Calculated properties

a-HfO2 with a surface OH coverage of 6.7 per nm², reaction CoCp(CO)2 → Co(C5H5)(CO)* + CO (CoCp(CO)2 = dicarbonyl(cyclopentadienyl)cobalt), supercell area of 1.19 nm² by r2SCAN+rVV10 (remark: not checked against measurements; one patch of a glass that a learned potential made; other bonds change too) → reaction energy before product desorption, relative to the separated reactants 0.21 eV, E(separated products) − E(separated reactants) 0.49 eV, energy cost of desorbing the volatile by-product 0.28 eV